Simulation summary

At the r2SCAN-D4/SMD//B3LYP-D4 level, the aqueous-phase reaction between CH$_3$C(O)OOH and Si(SiH$_3$)$_3$(SiH$_2$OH) forming CH$_3$COOH and Si(SiH$_3$)$_3$(OSiH$_2$OH) (in pure water, 1 M undissociated molecules, continuum solvation only) (remark: checked against only a few measurements) shows a Gibbs free energy of reaction at 25 °C of -480.5 kJ/mol. At the r2SCAN molecular dynamics level, a recoiling O atom in Al$_2$O$_3$ (corundum lattice, 190-atom box at 0 K, struck atom with 4 bonds to Al, knock-on direction tilted roughly 3° from [11$\bar{2}$0], 24° from heading straight at a bonded atom, O atom 4.8 Å ahead lying 0.2 Å off the initial line of flight) (remark: this method missed its lab check in oxides; from the kinematics of one head-on collision with a free atom) shows an E$_{min}$ of Xe ions to transfer E$_d$ (any surviving defect) of 106 eV and a threshold electron energy for any lasting knock-on damage of 242 keV. At the r2SCAN on HSE06 geometries level, an As$_{\mathrm{Zr}}$ center in monoclinic ZrO$_2$ in P2$_1$/c (charge 0, spin 1/2, about C1 symmetry, nucleus: O with 3 Zr at 2.09 to 2.21 Å, 2.51 Å from the atom with the most spin) (remark: this charge is never the stable one) shows an electric quadrupole interaction constant eQV_zz/h of O-17 of -1.58 MHz and a Voronoi atomic spin population ρ of 0.045 electrons. According to DD-RSH-CAM, an Au$_{\mathrm{Si}}$ center in ordered Ge$_{0.25}$Si$_{0.75}$ in P$\bar{4}$m2 (ordered alloy, Wyckoff position 2g with 2 Si and 2 Ge neighbors at an average distance of 2.38 Å) (remark: this method missed its lab check on levels) has a ZPL energy for hole capture by the -1 charge state of 0.58 eV, a Franck–Condon relaxation energy on hole trapping by the -1 charge state of 0.09 eV, an average phonon energy ⟨ħω⟩ for hole trapping at a defect of charge -1 of 30 meV, a S (Huang–Rhys, lower bound) for h⁺ capture at q = -1 of 2.9, a classical barrier height E$_b$ for nonradiative h⁺ capture at q = -1 of 0.71 eV and a photoluminescence peak energy for radiative recombination of a valence-band hole with the defect in charge state -1 of 0.49 eV. According to HSE06 ΔSCF on r2SCAN+rVV10 geometries, a surface Hf atom (bonded to H and 6 O; 1.3 Å below the adsorbate-free surface's top heavy atom) beside reacted SiH3(NiPr2) (split into C6H16NSi (on O) and H (on Hf)) on bare m-HfO$_2$($\bar{1}$11) surface (adsorption density 0.76 nm⁻²) (remark: its lab check passed, but had no case like this; other products may be lower; less sure for a transition metal in a compound) has a Hf 4f7/2 CLS relative to the substrate component of -0.28 eV. According to ωB97X-D3(BJ), gaseous SiCl3⁻ (singlet, anion of: silicon trichloride) has a ZPVE of 0.109 eV. At the r2SCAN level, a Zn atom (bonded to 4 O at 1.91 to 2.03 Å) in low-density a-InGaZnO$_4$ (ρ = 5.24 g/cm³) (defect-free, melt-quenched sample 5) (remark: such values missed their lab check; a learned potential made the glass) shows an electric quadrupole interaction constant C_Q(⁶⁷Zn) of 34.9 MHz and an EFG asymmetry parameter η of 0.11. At the PBEsol level, BaTiO$_3$ in P4mm (tetragonal perovskite structure, in shear on (010) along [100], other stresses relaxed) (remark: in r2SCAN the structure is unstable, or nearly so, even before it's strained) shows a τ$_{true}$(γ = 21%) of 24.8 GPa, a τ$_{true}$(γ = 24.5%) of 26.7 GPa, a τ$_{true}$(γ = 25.4%) of 26.5 GPa, a τ$_{true}$(γ = 25.8%) of 17.8 GPa, a τ$_{true}$(γ = 26.2%) of 17.8 GPa and a τ$_{true}$(γ = 28%) of 17.4 GPa.